Within HSE06@PBE, a two-dimensional crystal of ordered GaTe0.25Se0.75 is found to have a computed band gap of 2.45 eV.

Within PBEsol, Ba2LaO6Ta (C2/m, No. 12) is found to have a lattice constant a of 10.49 Å, a lattice constant b of 6.063 Å and a lattice constant c of 6.148 Å.